Simulation summary

PW6B95-D3(BJ)//ωB97X-D3(BJ) predicts that the gas-phase reaction Ru(acac)2(CO) + SiH3OH → RuH(OSiH3)(acac)2(CO) (second reactant: a molecular model of a lone silanol, in its smallest model; surface modeled: silica; acac: acetylacetonate) (remark: not checked against measurements; the product's new H bridges the metal and a ligand's carbon; a species has a lower, rearranged form) has a reaction enthalpy at 298 K of 94.1 kJ/mol.
r2SCAN predicts that wurtzite AlN with Ca on 16.7% of the cation sites and Hf on 16.7% of the cation sites ((0001) film at -1% biaxial strain, one quasi-random Al32Ca8Hf8N48 cell, single domain) (remark: the same calculation in r2SCAN+rVV10 missed its lab check) has a piezoelectric constant d33,f of a clamped film (along its normal) of 5.83 pm/V.